Formula  System  Method  ZPE correction to E_ads before reaction [eV]  Reaction ZPE change, ΔZPE_rxn (separated products minus separated reactants) [eV]
Si(111), with one H on each top Si atom  etch step (*Si)GeBr3 + H(g) → *Si• + GeHBr3(g) (H• breaking the last Ge-Si back bond, from the Ge side), 1.15 nm² cell  r2SCAN+rVV10  0.03  0.19